{"compound": "V3Ni2Rh3", "space_group": "Pmmm", "method": "r²SCAN", "mean Bader charge (V) [e]": 1.01, "mean Bader charge (Ni) [e]": -0.37, "mean Bader charge (Rh) [e]": -0.77}
{"compound": "MnPO4F", "space_group": "P-1, #2", "method": "r2SCAN+U", "mean Bader charge (Mn) [e]": 2.18, "mean Bader charge (P) [e]": 3.89, "mean Bader charge (O) [e]": -1.36, "mean Bader charge (F) [e]": -0.62}
{"compound": "NbKOCl4", "space_group": "C2, #5", "method": "r2SCAN+rVV10", "mean Bader charge (K) [e]": 0.87, "mean Bader charge (Nb) [e]": 2.60, "mean Bader charge (O) [e]": -1.04, "mean Bader charge (Cl) [e]": -0.60}
{"compound": "AuBiO3", "space_group": "Pbcm, #57", "method": "r²SCAN", "mean Bader charge (Bi) [e]": 2.00, "mean Bader charge (Au) [e]": 1.14, "mean Bader charge (O) [e]": -1.05}
{"compound": "InAg3S3", "space_group": "P21/c, #14", "method": "r²SCAN", "mean Bader charge (Ag) [e]": 0.40, "mean Bader charge (In) [e]": 1.33, "mean Bader charge (S) [e]": -0.84}
{"compound": "La2Pt4AlSi3", "space_group": "P-4m2", "method": "r²SCAN", "mean Bader charge (La) [e]": 1.63, "mean Bader charge (Pt) [e]": -1.77, "mean Bader charge (Al) [e]": 1.88, "mean Bader charge (Si) [e]": 0.65}
{"compound": "monoclinic lanthanum dititanate", "method": "r²SCAN", "mean Bader charge (La) [e]": 2.20, "mean Bader charge (Ti) [e]": 2.30, "mean Bader charge (O) [e]": -1.29}
{"compound": "Y4SiCSb", "space_group": "Cmcm, #63", "method": "r²SCAN", "mean Bader charge (Y) [e]": 1.65, "mean Bader charge (Si) [e]": -2.28, "mean Bader charge (C) [e]": -2.29, "mean Bader charge (Sb) [e]": -2.01}
{"compound": "MnUAsN", "space_group": "P4/nmm, #129", "method": "r²SCAN", "mean Bader charge (U) [e]": 2.14, "mean Bader charge (Mn) [e]": 0.69, "mean Bader charge (As) [e]": -1.31, "mean Bader charge (N) [e]": -1.52}
{"compound": "SnInTe2", "space_group": "R-3m, #166", "method": "r2SCAN+rVV10", "mean Bader charge (In) [e]": 0.67, "mean Bader charge (Sn) [e]": 0.67, "mean Bader charge (Te) [e]": -0.67}
{"compound": "SrCoSi2", "space_group": "Cmcm", "method": "r²SCAN", "mean Bader charge (Sr) [e]": 1.31, "mean Bader charge (Co) [e]": -0.90, "mean Bader charge (Si) [e]": -0.20}
{"compound": "C2H12FN6O3P", "space_group": "Cm, #8", "method": "r2SCAN+rVV10", "mean Bader charge (C) [e]": 1.85, "mean Bader charge (H) [e]": 0.50, "mean Bader charge (P) [e]": 3.87, "mean Bader charge (O) [e]": -1.55, "mean Bader charge (N) [e]": -1.34, "mean Bader charge (F) [e]": -0.85}
{"compound": "HfSc2YAs4", "space_group": "P2/m, #10", "method": "r²SCAN", "mean Bader charge (Y) [e]": 1.76, "mean Bader charge (Sc) [e]": 1.66, "mean Bader charge (Hf) [e]": 1.83, "mean Bader charge (As) [e]": -1.73}
{"compound": "Ga5Ru6Ge", "space_group": "Cmmm, #65", "method": "r²SCAN", "mean Bader charge (Ru) [e]": -0.54, "mean Bader charge (Ga) [e]": 0.58, "mean Bader charge (Ge) [e]": 0.37}
{"compound": "SnGa14In", "space_group": "Amm2, #38", "method": "r²SCAN", "mean Bader charge (In) [e]": 0.26, "mean Bader charge (Ga) [e]": -0.03, "mean Bader charge (Sn) [e]": 0.10}
{"compound": "RhNaCs2Cl6", "space_group": "Fm-3m, #225", "method": "r2SCAN+rVV10", "mean Bader charge (Cs) [e]": 0.87, "mean Bader charge (Na) [e]": 0.89, "mean Bader charge (Rh) [e]": 1.05, "mean Bader charge (Cl) [e]": -0.61}
{"compound": "PtSrAs", "space_group": "P-6m2, #187", "method": "r²SCAN", "mean Bader charge (Sr) [e]": 1.46, "mean Bader charge (Pt) [e]": -0.95, "mean Bader charge (As) [e]": -0.51}
{"compound": "Pt2Sn5", "space_group": "R-3m", "method": "r²SCAN", "mean Bader charge (Pt) [e]": -1.23, "mean Bader charge (Sn) [e]": 0.49}
{"compound": "PbTlSbBr6", "space_group": "P-31c, #163", "method": "r2SCAN+rVV10", "mean Bader charge (Tl) [e]": 0.72, "mean Bader charge (Pb) [e]": 1.21, "mean Bader charge (Sb) [e]": 1.44, "mean Bader charge (Br) [e]": -0.56}
{"compound": "MnBaN3", "space_group": "Cmcm, #63", "method": "r²SCAN", "mean Bader charge (Ba) [e]": 1.50, "mean Bader charge (Mn) [e]": 1.37, "mean Bader charge (N) [e]": -0.96}
{"compound": "Zr10GeSb6", "space_group": "P-31m", "method": "r²SCAN", "mean Bader charge (Zr) [e]": 1.14, "mean Bader charge (Ge) [e]": -1.62, "mean Bader charge (Sb) [e]": -1.63}
{"compound": "PtCo2Sc3", "space_group": "P4/mmm, #123", "method": "r²SCAN", "mean Bader charge (Sc) [e]": 1.50, "mean Bader charge (Co) [e]": -1.41, "mean Bader charge (Pt) [e]": -1.69}
{"compound": "AlZnCa6", "space_group": "I4/mmm, #139", "method": "r²SCAN", "mean Bader charge (Ca) [e]": 0.70, "mean Bader charge (Zn) [e]": -1.87, "mean Bader charge (Al) [e]": -2.35}
{"compound": "Ga4Ni5La2", "space_group": "Fmmm, #69", "method": "r²SCAN", "mean Bader charge (La) [e]": 1.49, "mean Bader charge (Ni) [e]": -0.53, "mean Bader charge (Ga) [e]": -0.08}
{"compound": "V2NbC", "space_group": "Cmcm, #63", "method": "r²SCAN", "mean Bader charge (Nb) [e]": 0.59, "mean Bader charge (V) [e]": 0.62, "mean Bader charge (C) [e]": -1.82}
{"compound": "C22H24N2O6", "space_group": "P-1, #2", "method": "r2SCAN+rVV10", "mean Bader charge (C) [e]": 0.37, "mean Bader charge (H) [e]": 0.06, "mean Bader charge (O) [e]": -1.19, "mean Bader charge (N) [e]": -1.26}
{"compound": "Ba6Sb2PSe", "space_group": "P21/c, #14", "method": "r2SCAN+rVV10", "mean Bader charge (Ba) [e]": 1.23, "mean Bader charge (Sb) [e]": -1.98, "mean Bader charge (P) [e]": -1.94, "mean Bader charge (Se) [e]": -1.51}
{"compound": "NbRbCsF6", "space_group": "P-31c, #163", "method": "r²SCAN", "mean Bader charge (Cs) [e]": 0.94, "mean Bader charge (Rb) [e]": 0.93, "mean Bader charge (Nb) [e]": 2.71, "mean Bader charge (F) [e]": -0.76}
{"compound": "CuYCaTeSe2", "space_group": "Cmcm, #63", "method": "r2SCAN+rVV10", "mean Bader charge (Ca) [e]": 1.51, "mean Bader charge (Y) [e]": 1.91, "mean Bader charge (Cu) [e]": 0.17, "mean Bader charge (Te) [e]": -1.09, "mean Bader charge (Se) [e]": -1.25}
{"compound": "BaAg4Zn4", "space_group": "I4/m", "method": "r²SCAN", "mean Bader charge (Ba) [e]": 1.32, "mean Bader charge (Ag) [e]": -0.37, "mean Bader charge (Zn) [e]": 0.04}
{"compound": "TaMoCo6", "space_group": "P-6m2", "method": "r²SCAN", "mean Bader charge (Ta) [e]": 1.24, "mean Bader charge (Mo) [e]": 0.65, "mean Bader charge (Co) [e]": -0.32}
{"compound": "Zn2IrTi", "space_group": "Pmmn, #59", "method": "r²SCAN", "mean Bader charge (Ti) [e]": 1.46, "mean Bader charge (Ir) [e]": -1.55, "mean Bader charge (Zn) [e]": 0.04}